Simulation summary

monoclinic HfO₂, V_Hf defect, total magnetic moment 1 μB for q = -3 and 0 μB for q = -4
functional: HSE06
remark: one charge is never the lowest (negative U); such values missed their lab check
PL FWHM (0 K, electron capture, initial charge -3): 0.60 eV

diamond cubic Si, Se_Si–Se_Si pair, total magnetic moment 1 μB for q = +1 and 0 μB for q = 0
functional: DD-r²SCAN
remark: such values missed their lab check
PL FWHM (0 K, electron capture, initial charge +1): 0.04 eV
emission FWHM at 0 K for hole capture in charge state 0: 0.05 eV

beta-Si₃N₄ in P6₃/m, V_N defect, N site type: 3 × Si at mean 1.74 Å, spin polarization 0 μB at q = -1 and 1 μB at q = -2, metastable minimum used for q = -2
functional: r²SCAN
remark: such values missed their lab check
emission FWHM at 0 K for hole capture in charge state -2: 0.60 eV

wurtzite GaN in P63mc, Mo on Ga's site, net spin 0 μB at charge +3 and 1 μB at charge +2
functional: HISS
remark: such values missed their lab check
PL FWHM (0 K, electron capture, initial charge +3): 0.50 eV

4H-SiC, V_Si defect, at the k site of Si, total magnetic moment 2 μ_B for q = -2 and 1 μ_B for q = -3
functional: r²SCAN
remark: such values missed their lab check
emission FWHM at 0 K for hole capture in charge state -3: 0.34 eV

m-ZrO₂, Hg_Zr defect, spin state with total moment 0 μB for defect charge 0 and 1 μB for defect charge -1, metastable form of the defect at charge -1
functional: DD-r²SCAN
remark: one charge is never the lowest (negative U); one vibration describes it poorly; the host also self-traps holes; such values missed their lab check
emission FWHM at 0 K for hole capture in charge state -1: 0.45 eV

MgO in Fm-3m, P on O's site, net spin 1 μB at charge +4 and 0 μB at charge +3
functional: HSE06
remark: it has rearranged away from the named sites; one charge is never the lowest (negative U); an unsure charge correction; such values missed their lab check
PL FWHM (0 K, electron capture, initial charge +4): 0.71 eV

diamond-cubic Ge in Fd3̄m, Au_Ge defect, total magnetic moment 0 μB for q = +1 and 1 μB for q = 0
functional: DD-r²SCAN
remark: the spin is unsure; depends on the cell's size; such values missed their lab check
emission FWHM at 0 K for hole capture in charge state 0: 0.03 eV